| Crystal | Space group | Theory | K_0 [GPa] |
|---|---|---|---|
| LaAgAl3 | Cmcm | r²SCAN | 81 |
| Nd2Ni2In | P4/mbm | r²SCAN | 77 |
| Cs3Na2SnP3 | No. 64 | r2SCAN+rVV10 | 23 |
| SrRhH5 | No. 57 | r²SCAN | 55 |
| Zr5C3N2 | No. 166 | r²SCAN | 243 |
| Ta7Ru6B8 | No. 175 | r²SCAN | 310 |
| Mn5Co6Ge | No. 71 | r²SCAN | 207 |
| Sc5Ni4Al | No. 123 | r²SCAN | 107 |